Simulation summary

r²SCAN gives interstitial W (W<sub>i</sub>) diffusion in NbB<sub>2</sub> (space group P6/mmm, #191) a local magnetic moment on W in the transition state of 0 μ_B, a saddle-point relaxation volume of 30.4 Å^3, a shortest W-B interatomic distance at the saddle point of 2.15 Å and a shortest W-Nb interatomic distance at the saddle point of 2.56 Å.